First-principles data

With GGA-PBE, we obtain for ordered Ga0.5Al0.5P0.75As0.25 in #38 (ε_[010] = +1.2%, uniaxial) (remark: without LO-TO splitting) a highest zone-center phonon of 416 cm⁻¹.

Calculations on ordered Ga0.5Al0.5As0.875Sb0.125 in #6 (uniaxial [001] strain of -3%, laterally clamped) with PBE+D4 yield a hole mass (harmonic mean over directions) of 0.165 m_e.